optB88-vdW//rev-vdW-DF2 predicts that SiHCl3(ads) → SiHCl2(ads) + Cl(ads) on clean Si-terminated ZrSi2(021), axes c < a < b (remark: not checked against measurements) has a ΔE_rxn (species adsorbed separately) of -1.49 eV. optB88-vdW//rev-vdW-DF2 predicts that NH2(ads) → NH(ads) + H(ads) on Al/Cu-terminated η2-CuAl(001) in the b < c < a axis setting (remark: not checked against measurements) has a ΔE_rxn (species adsorbed separately) of 0.59 eV. optB88-vdW//rev-vdW-DF2 gives the reaction C2H2* → CHC* + H* on Al/Cu-terminated θ-CuAl2(101) (remark: not checked against measurements) a ΔE_rxn (species adsorbed separately) of 0.73 eV. rev-vdW-DF2 predicts that the splitting of surface-bound BF into adsorbed boron and fluorine atoms on Ir(100) (remark: not checked against measurements) has a ΔE_rxn (species adsorbed separately) of 1.22 eV. optB88-vdW//rev-vdW-DF2 gives the reaction Pt(CH3)3(Cp)* + O* → Pt(CH2)(CH3)2(Cp)* + OH* on Pt(111) (remark: this method puts whole depositions too far uphill; an adsorbate's ring lies on the surface, and has nearly left its metal) a ΔE_rxn (species adsorbed separately) of -1.50 eV. HSE06-D3(BJ)//r2SCAN+rVV10 gives the etch step F(g) → F (on its neighbour Si), with the surface's Si-Si (the named bond) parted (the first reaction of F• near the Si-Si dimer bond of (*Si)2(*SiCl)SiCl) on Si(100)-(2×1), with one Cl on each dimer atom (1.18 nm² cell) (remark: not checked against measurements) a reaction energy from the separated reactants to the product of -3.57 eV. r2SCAN+rVV10//rev-vdW-DF2 predicts that the reaction CHCHC* → C2H2* + C* on Rh(100) (remark: not checked against measurements) has a ΔE_rxn (species adsorbed separately) of -1.29 eV. optB88-vdW//rev-vdW-DF2 predicts that the reaction SiI2OC(CH3)(CHC(CH3)(O))* → acac* + SiI2* on Ni/Si-terminated NiSi(010) (axes b < a < c) (acac: acetylacetonate) (remark: not checked against measurements) has a ΔE_rxn (species adsorbed separately) of -0.73 eV. rev-vdW-DF2 gives the reaction Si2H6* → 2 SiH3* on Ru(10-15) precovered with 2.4 Me-amd per nm² (1.69 nm² cell, Me-amd: N,N'-dimethylacetamidinate) (remark: not checked against measurements; an adsorbate has partly split; an adsorbed state may be short-lived; it may split as it lands) a ΔE_rxn (species adsorbed separately) of -0.67 eV. ωB97M-V//r2SCAN+rVV10 predicts that the reaction BCl2* + H* → BCl* + HCl(g) (elimination from an adsorbed fragment; the group's Cl leaves with the other site's H, and its B atom bonds to that site) at neighbouring atoms of two dimers in one row (Ge-BCl2 and Ge-H) on otherwise H-covered Ge(001)-2×1 (2.56 nm² cell) (remark: not checked against measurements) has an energy change of reaction, final state = separated products of 2.54 eV, a ΔE_rxn (adsorbed products, before desorption) of 2.35 eV and an energy needed to release the adsorbed product into the gas phase of 0.19 eV. optB88-vdW//rev-vdW-DF2 gives *SiH3I → *SiH3 + *I on the Co/Si-terminated CoSi2(110) facet (remark: not checked against measurements) a ΔE_rxn (species adsorbed separately) of -0.43 eV. RPBE//rev-vdW-DF2 predicts that the reaction TiF3* → TiF2* + F* on Si/Ti-terminated C54-TiSi2(131) (axes a < b < c) (remark: this method puts whole depositions too far uphill) has a ΔE_rxn (species adsorbed separately) of 0.02 eV. rev-vdW-DF2 gives HCOOH* → HCO* + OH* on N(CH3)2/Mo(321) (N(CH3)2 precoverage = 3.6 nm⁻²) (1.11 nm² cell) (remark: not checked against measurements) a ΔE_rxn (species adsorbed separately) of -1.67 eV. r2SCAN+rVV10//rev-vdW-DF2 gives the surface reaction cyclo[C(CH2)CHCHCHCH]* → cyclo[C(CH)CHCHCHCH]* + H* over the Si-terminated (210) facet of HfSi (axes b < c < a) (remark: not checked against measurements) a ΔE_rxn (species adsorbed separately) of 0.44 eV. r2SCAN+rVV10 predicts that the reaction Si-H + HCl → Si-Cl + H2 of one molecule with one Si-H bond in silicon-rich hydrogenated amorphous silicon nitride (SiN:H) with 13% H (modelled as Si52N56H16) (at one 1.48 Å bond picked as typical, with the attacked Si bonded to 1 H and 3 N, and the leaving H to 1 Si) (remark: this method missed its lab check on reaction energies; the glass is a bond-switching model) has an energy of reaction (referenced to the free gas and pristine glass, with the byproduct desorbed to the gas phase, negative when favorable) of -0.85 eV. r2SCAN+rVV10 gives the ligand transfer F* + AlCl(CH3)2 → Cl* + AlF(CH3)2, which hands Cl to a top Hf atom (originally bonded to 5 F and 3 O; already with 1 Cl in place of as many F) on F-covered monoclinic HfO2(-111), 18.3 F atoms/nm² (1.31 nm² cell) (remark: not checked against measurements; the ligand ends on another atom; the starting surface has a lower form; the surface is metastable, as it has a lower form) an energy of the separated products relative to the most strongly bound state found of 2.02 eV. r2SCAN+rVV10 predicts that the reaction P-O + CH3OH → P-OCH3 + H-O of one molecule with one P-O bond in phosphosilicate glass (P/Si molar ratio 0.125, simulated as Si32P4O74) (at one 1.59 Å bond picked for a low product, with the attacked P bonded to 4 O, and the leaving O to 2 P at an angle of 132° to the bond) (remark: this method missed its lab check on reaction energies; the glass is a bond-switching model) has an E(product) − E(empty glass) − E(free molecule) of -0.93 eV. rev-vdW-DF2 predicts that CH3CHCH2* → CH2CHCH2* + H* on the Al-terminated Ni2Al3(10-11) surface (remark: not checked against measurements) has a ΔE_rxn (species adsorbed separately) of -0.09 eV. PBE0-D3(BJ) on r2SCAN+rVV10 geometries gives the reaction Si-O + HCl → Si-Cl + H-O of one molecule with one Si-O bond in La2Si2O7 glass (lowest found in a search over such bonds) (remark: the same calculation in r2SCAN+rVV10 missed its lab check on reaction energies; a learned potential made the glass; the search is unsure in glasses with a metal; includes a lasting rearrangement of the glass) an E(product) − E(empty glass) − E(free molecule) of -0.09 eV. RPBE//r2SCAN+rVV10 gives the etch step H(g) → H (on its neighbour Si), with the surface's Ge-Si parted (the first reaction of H• near the Ge-Si dimer bond of (*Si)2(*SiCl)GeCl) on Si0.5Ge0.5(100)-(2×1), with one Cl on each dimer atom (near the site: one Si atom starts bonded to Cl at 2.04, Ge at 2.38, Ge at 2.39, Ge at 2.46 Å, 1.22 nm² cell) (remark: not checked against measurements; its electronic state is in doubt; one random arrangement of the alloy) a reaction energy from the separated reactants to the product of -0.92 eV. optB88-vdW//rev-vdW-DF2 gives the cleavage of adsorbed AlH(hfac) into surface-bound AlH and hexafluoroacetylacetonate fragments on Cu(111) (hfac: hexafluoroacetylacetonate) (remark: this method puts whole depositions too far uphill) a ΔE_rxn (species adsorbed separately) of 1.82 eV. RPBE//rev-vdW-DF2 predicts that the reaction (Cp)* → cyclo[CCHCHCHCH]* + H* on Mo/Si-terminated tetragonal MoSi2(110) (remark: not checked against measurements) has a ΔE_rxn (species adsorbed separately) of 0.02 eV. r2SCAN+rVV10//rev-vdW-DF2 predicts that AlH2F* → AlHF* + H* on the Al-terminated NiAl(100) surface (remark: this method puts whole depositions too far uphill) has a ΔE_rxn (species adsorbed separately) of -0.09 eV. RPBE//rev-vdW-DF2 predicts that the reaction CH2CH* → CH2C* + H* on Si/Ti-terminated Ti5Si3(0001) (remark: not checked against measurements; the program warned about an electronic state; an adsorbed atom has sunk below the surface) has a ΔE_rxn (species adsorbed separately) of -0.43 eV.